Computed values

decomposition of surface-bound CH3CH(CH3)OH to surface-bound CH3C(CH3)OH and H on Ru(0001) with 2.9 coadsorbed PF3 per nm², cell cross-section 1.02 nm^2
functional: RPBE//rev-vdW-DF2
remark: any barrier to entering the layer is left out
Ea,app (from the gas-phase reactant): 1.24 eV